Simulation summary

Within revPBE, LaYTi2Se6 (Fm-3m) is found to have a DOS near EF (about ±0.2 eV) of 0.597 states/eV per atom.
Li3SeS2 (#123) (at 20 gigapascals) was studied in revPBE+D3(BJ), where its DOS near EF (about ±0.2 eV) equals 0.232 states/eV per atom.
Within PBE+rVV10L, CoNi3Ge2Si2 (#6) ((001) biaxial strain, ε∥ = +4.5%, ε⊥ = 0) is found to have a DOS near EF (about ±0.2 eV) of 0.332 states/eV per atom.
BaCuGaP2 (barium copper gallium phosphide) (#119) (+1% [100] uniaxial strain) was studied in WC (remark: doubtful), where its DOS near EF (about ±0.2 eV) equals 0.117 states/eV per atom.
MoRuN (molybdenum ruthenium nitride) (#119) (at 12 gigapascals) was studied in GGA-PBE, where its DOS near EF (about ±0.2 eV) equals 0.801 states/eV per atom.
TiNb2N3 (I4/mmm) was studied in GGA-PBE, where its DOS near EF (about ±0.2 eV) equals 0.473 states/eV per atom, its shear modulus (VRH average) equals 156.5 GPa, its aggregate Young's modulus Y (VRH) equals 399.8 GPa, its C11 equals 498.4 GPa, its C12 equals 270.1 GPa and its C13 equals 128.5 GPa.
Within LAK, MoMn (Pm-3m) is found to have a DOS near EF (about ±0.2 eV) of 0.965 states/eV per atom and an average electron speed at the Fermi level of 4.768 10⁵ m/s.
Ti2V2Si3Pd (#6) (+2% [001] uniaxial strain) was studied in r²SCAN, where its DOS near EF (about ±0.2 eV) equals 0.676 states/eV per atom, its energy relative to the unstrained structure equals 2.270 meV atom⁻¹ and its σ (uniaxial, tension positive) equals 2.562 GPa.
Within GGA-PBE, PtNiGeSi (#6) ((100) biaxial strain, ε∥ = +3%, ε⊥ = 0) is found to have a DOS near EF (about ±0.2 eV) of 0.336 states/eV per atom, an energy relative to the unstrained structure of 23.53 meV atom⁻¹ and an average in-plane normal stress (+ tensile, − compressive) of 7.653 GPa.
Within vdW-DF-C09, iron tetraboride (FeB4) (#58) ((010) biaxial strain, ε∥ = +3%, ε⊥ = 0) is found to have a DOS near EF (about ±0.2 eV) of 0.327 states/eV per atom.
L12 YIn3 was studied in GGA-PBEsol, where its DOS near EF (about ±0.2 eV) equals 0.443 states/eV per atom, its average electron speed at the Fermi level equals 7.242 10⁵ m/s, its shear modulus (VRH average) equals 30.63 GPa, its aggregate Young's modulus Y (VRH) equals 79.05 GPa, its C11 equals 100.5 GPa and its C12 equals 44.06 GPa.
Within GGA-PBE, intermetallic In3Sn2 (#12) is found to have a DOS near EF (about ±0.2 eV) of 0.483 states/eV per atom.
Within GGA-PBE, intermetallic PtCu4 (#71) is found to have a DOS near EF (about ±0.2 eV) of 0.357 states/eV per atom.
CuBiOTe (#129) ((001) biaxial strain, ε∥ = +1%, ε⊥ = 0) was studied in GGA-PBEsol (remark: doubtful), where its DOS near EF (about ±0.2 eV) equals 0.119 states/eV per atom.
intermetallic AgCuSn (#139) was studied in PBEsol+D3(BJ), where its DOS near EF (about ±0.2 eV) equals 0.281 states/eV per atom.
TiReSi (titanium rhenium silicide) (#189) (+2% [0001] uniaxial strain) was studied in LDA, where its DOS near EF (about ±0.2 eV) equals 0.265 states/eV per atom.